We ran DD-PBE0 on HSE06 geometries on Cl on C's site in 4H-SiC [P63mc] (4H polytype, charge +2, spin 1/2, on the hexagonal site of C, about Cs symmetry, nucleus: Si with 3 C at 1.83 Å, 1 Cl at 2.50 Å and 3 Si at 2.62 to 2.63 Å, with the most spin) (remark: the isotropic part lacks core polarization) and found that its ²⁹Si Fermi contact term is -111 MHz and its ²⁹Si anisotropic hyperfine parameter b (with A∥ = a + 2b) is -43.6 MHz.
We ran DD-PBE0 on HSE06 geometries on an interstitial C atom in α-quartz SiO2 (charge -1, spin 1/2, about C1 symmetry, nucleus: Si with 5 O at 1.64 to 1.84 Å, 3.01 Å from the atom with the most spin) (remark: the isotropic part lacks core polarization) and found that its ²⁹Si Fermi contact term is -30.7 MHz and its ²⁹Si anisotropic hyperfine parameter b (with A∥ = a + 2b) is -3.07 MHz.
We ran PBEsol on HSE06 geometries on a vacancy on the N sublattice next to an interstitial H atom in Si2N2O [Cmc2_1, orthorhombic] (charge +1, spin 1/2, about C1 symmetry, nucleus: Si with 1 O at 1.66 Å and 3 N at 1.71 to 1.72 Å, 3.1 Å from the atom with the most spin) (remark: this charge is never the stable one; the isotropic part lacks core polarization) and found that its ²⁹Si Fermi contact term is -16.5 MHz and its ²⁹Si anisotropic hyperfine parameter b (with A∥ = a + 2b) is -1.42 MHz.
We ran DFT-HSE06 on a substitutional Ag impurity next to an interstitial H atom in diamond cubic Si [Fd-3m, cubic] (charge -1, spin 1/2, about Cs symmetry, nucleus: Si with 4 Si at 2.36 to 2.37 Å, 2.36 Å from the atom with the most spin, mean of 2 alike) (remark: not fully relaxed; the isotropic part lacks core polarization) and found that its ²⁹Si Fermi contact term is -17.4 MHz and its ²⁹Si anisotropic hyperfine parameter b (with A∥ = a + 2b) is -3.71 MHz.